Q: What does DD-PBE0 on HSE06 geometries give for the Lu–La complex (Lu$_{Hf}$–La$_{Hf}$) in m-HfO$_2$ (charge -1, spin 1/2, about C1 symmetry) (remark: this charge is never the stable one)?
A: The summed spin population Σρ(Hf) is -0.01 electrons, the summed spin population Σρ(La) is 0.03 electrons, the summed spin population Σρ(Lu) is 0.00 electrons and the summed spin population Σρ(O) is 0.99 electrons.